| crystal | space group | case | theory | remark | result |
|---|---|---|---|---|---|
| amorphous In-Zn oxide (In:Zn = 1:1) | - | H atom (neighbours In at 1.76 Å (which has 4 O), In at 2.44 Å (5 O); nearest O at 2.39 and 2.53 Å) at an O vacancy holding one H (charge +1; as H on metal; the missing O was bonded to 3 In and 1 Zn; nearest metals In at 2.0 Å, In at 2.3 Å, In at 2.5 Å, Zn at 2.6 Å and Zn at 2.6 Å) | HSE06 on r²SCAN geometries | such values missed their lab check, which had only other elements; a learned potential made the glass | ²H quadrupole coupling C_Q (eQV_zz/h) 0.059 MHz; asymmetry η$_{Q}$ of the quadrupole coupling tensor 0.07 |
| low-density a-InGaZnO$_{4}$ model with ρ = 5.53 g·cm⁻³ | - | O atom (neighbours Ga at 1.81 Å (which has 4 O), Zn at 1.99 Å (4 O), In at 2.06 Å (4 O); 1.8 Å from the defect) at an O vacancy (charge +2; the missing O was bonded to 3 In and 1 Ga; nearest metals Ga at 2.1 Å, In at 2.4 Å, In at 2.4 Å, In at 2.6 Å and In at 3.1 Å), 1 eV broadening, energy scale calibrated to ZnO's measured peak | r²SCAN with a full core hole | such values missed their lab check; a learned potential made the glass | O K-edge XANES onset energy at σ = 0.25 Mb 531.87 eV; O K-edge XAS intensity-weighted average energy (IWAE, 528–548 eV) 538.53 eV; energy of the 1st of 3 peaks in the oxygen K-edge X-ray absorption spectrum 533.4 eV; position of the 2nd of 3 oxygen K-edge absorption peaks 535.7 eV; O K-edge photoabsorption peak location (no. 3 of 3) 543.2 eV |
| amorphous HfO$_{2}$ on single-layer WSe$_{2}$ | - | Hf atom (bonded to 1 F at 1.91 Å and 7 O at 2.06 to 2.66 Å; bonded to the added F; 2.7 Å into the amorphous HfO2 from the interface) at an O dangling bond (backed by one Hf) with F in place of the O (charge 0; 1.3 Å into the amorphous HfO2 from the interface) in a stack | r²SCAN ΔSCF on HSE06+D3(BJ) geometries | atoms' shifts narrowly missed their lab check; one small model of the interface; the frozen core made Hf's shifts 21% too large in test molecules | Hf 4f core-level shift relative to the same atom in the defect-free structure 0.33 eV |
| HCl(ads) on Si-terminated WSi$_{2}$(112), tetragonal phase | - | - | detailed balance with unit sticking on r²SCAN+rVV10//rev-vdW-DF2 | the same calculation in rev-vdW-DF2 missed its lab check on binding energies | log10 k$_{des}$ (s⁻¹) at 200 °C 11.3; log10 k$_{des}$ (s⁻¹) at 300 °C 11.7; log10 k$_{des}$ (s⁻¹) at 400 °C 12.0 |
| unimolecular decomposition of CH$_{2}$ClBr(g) to CH$_{2}$Cl(g) and Br(g) | - | - | CCSD(T)//ωB97X-D3(BJ) | not checked against measurements | bond dissociation energy (BDE) at 0 K 2.69 eV |
| amorphous In-Ga-Zn oxide (In:Ga:Zn = 2:1:2) | - | O atom (bonded to 3 In and 1 Zn at 2.03 to 2.32 Å), defect-free, quenched sample 1 | LAK on r²SCAN geometries | such values missed their lab check; a learned potential made the glass; the sign means little, as η is near 1 | nuclear quadrupole coupling constant C_Q of ¹⁷O -1.69 MHz |
| diamond cubic Si | Fd-3m | vacancy of Si next to interstitial F, charge -1, spin 1, about C3v symmetry, nucleus: F with 1 Si at 1.63 Å, part of the defect, 2.82 Å from the atom with the most spin | r²SCAN on HSE06 geometries | rough, as it's sensitive to the k-mesh; in a test radical the isotropic part was over 25% off the all-electron value | isotropic ¹⁹F hyperfine coupling constant 29.2 MHz; anisotropic ¹⁹F hyperfine constant b (A∥ = a + 2b) -6.39 MHz |
| bare Mo(110) | - | reaction MoCl5 → MoCl4* + Cl* at a full inhibitor layer of butanethiol (bound by BuSH → C4H9S* + ½ H2; 5.9 per nm²), 1.54 nm² cell, gas at 10 Pa | transition-state theory on optB88-vdW//r²SCAN+rVV10 | not checked against measurements; each molecule is taken to wait as the bound ion; from a constrained structure, not a true saddle; its electronic state is in doubt; the adsorbed precursor is ionized, so this holds only at about one per cell; the inhibitors move aside, over an unknown barrier; the product can fall back, so it assumes a further step that takes 1 s; the top may be a constrained point on the way into the layer; with estimated vibrations | lg(r$_{net}$ / s⁻¹) per site, competing pathways excluded, T = 250 °C -7.6; lg(r$_{net}$ / s⁻¹) per site, competing pathways excluded, T = 400 °C -7.7; lg(r$_{net}$ / s⁻¹) per site, competing pathways excluded, T = 550 °C -8.9 |
| zinc blende Al$_{0.75}$Sc$_{0.25}$N doped with Si on 12.5% of cation sites, charge-compensated by cation vacancies on 4.17% of cation sites | - | stress-free, one quasi-random Al28Sc12Si6N48 cell | DFT (PBEsol) | not checked against measurements | unit-cell dimension a 4.474 angstrom |
| gas-phase dissociation Si(nBu)F3⁺ → Si(nBu)F2⁺ + F | - | - | ωB97M-V//ωB97X-D3(BJ) | not checked against measurements | dissociation energy at 0 K 3.65 eV |
| 180° DW on (010) in o-HfO$_{2}$ (Pca21) | - | with the tetragonal pattern reversed and the polar layers shifted by half a cell | HSE06 on r²SCAN+rVV10 geometries | not checked against measurements | calculated energy gap (of a single domain, on the supercell's k-mesh) 6.11 eV; calculated energy gap (with the walls, on the supercell's k-mesh) 5.33 eV; ΔE$_{VBM}$ relative to a single domain 0.53 eV; conduction band edge energy referenced to the single-domain conduction band edge -0.25 eV |
| NaCl-type AlN with Sc substituting 41.7% of the cations | - | stress-free, one quasi-random Al28Sc20N48 cell | DFT (PBEsol) | the same calculation in r2SCAN+rVV10 missed its lab check | energy above the wurtzite phase -26.6 meV per formula unit |